Calculated properties

Calculations on the (11-20) surface of PtNiAl3 (P3m1) (6.2 Å film) with PBE yield a surface energy of 1.5 J m-2. Calculations on the (10-10) face of In6P3SbAs2 (P31m) (19.2 Å film) with PBE+D3(BJ) (remark: doubtful: it includes the strain energy of another functional's geometry) yield a surface energy of 0.7 J m-2. With r²SCAN, we obtain for the (010) surface of monoclinic ZrO2 (P21/c) (10.4 Å film) a surface energy of 2.6 J m-2. In the lab, ZrO2 (monoclinic, P21/c) shows a mean surface energy of 2.9 J/m² (surface enthalpy, hydrated surface, averaged over facets, calorimetry on nanoparticles). Calculations on the (10-10) face of RuRe (P-3m1) (9.5 Å film) with PET-OMat-S (machine-learned potential) yield a surface energy of 2.8 J m-2. With PBE, we obtain for the (0001) face of phenacite-type trigermanium tetranitride (6.2 Å film) (remark: doubtful: it includes the strain energy of another functional's geometry) a surface energy of 1.8 J m-2. Calculations on the (001) surface of FeB (Pnma) (9.9 Å film) with LDA (VWN) (remark: doubtful: it includes the strain energy of another functional's geometry) yield a surface energy of 3.7 J m-2. With PBE, we obtain for the (100) surface of ZrTiO4 (Pmma) (5.8 Å film) (remark: doubtful: it includes the strain energy of another functional's geometry) a surface energy of 0.7 J m-2. Calculations on the (010) surface of TiPtNiAl3 (Amm2) (7.8 Å film) with PET-OMat-S (machine-learned potential) yield a surface energy of 1.6 J m-2.